Computed values

With LDA, we obtain for a 2D sheet of Br4Cd3Cl2 (P-1) (2-layer-thick film) an electron affinity of 4.45 eV.

Calculations on the (001) face of O2Ti (Pnma) (d_slab = 9.1 Å) with PBE yield an electron affinity of 4.11 eV. In the lab, O2Ti (phase not stated) shows an electron affinity of 3.9 eV.

With r²SCAN+rVV10, we obtain for a 2D sheet of rhombohedral Cl3Cr (R-3) (2-layer-thick film) an electron affinity of 4.94 eV.

With PBE0@PBE, we obtain for the (110) face of O2Si (I-4) (d_slab = 18.8 Å) an electron affinity of 3.50 eV. Experiment gives O2Si (amorphous) an electron affinity of 0.9 eV (298 K).

With PBEsol, we obtain for the (100) face of BrClTi (P4/nmm) (d_slab = 4.6 Å) an electron affinity of 3.43 eV.

With PBEsol, we obtain for the (001) face of diamond cubic Si (Fd-3m) (film thickness: 8.2 Å, termination: H) an electron affinity of 3.75 eV.

Calculations on the (010) face of MgO2Zn (C2/m) (d_slab = 6.0 Å) with PBE yield an electron affinity of 3.96 eV.

With HSE06, we obtain for a 2D sheet of 2H-S2Sn (2-layer-thick film) an electron affinity of 5.00 eV. Experiment gives S2Sn (P-3m1) an electron affinity of 4.16 eV (single crystal, 300 K, slight surface contamination, possible band bending, XPS and IPES).

With HSE06@PBE, we obtain for the (100) surface of β-GaAlO3 (C2/m) (11.9 Å film) an electron affinity of 3.68 eV.

Calculations on the (11-20) face of HgTe2Zn (R3m) (d_slab = 8.9 Å) with HSE06 yield an electron affinity of 3.70 eV.

With revPBE, we obtain for the (11-20) face of ClLi4N (R-3m) (d_slab = 5.4 Å) an electron affinity of 0.97 eV.

Calculations on the (110) face of rock-salt ClNa (Fm-3m) (d_slab = 10.0 Å) with PBE yield an electron affinity of 1.99 eV. Experiment gives ClNa (Fm-3m) an electron affinity of 0.5 eV.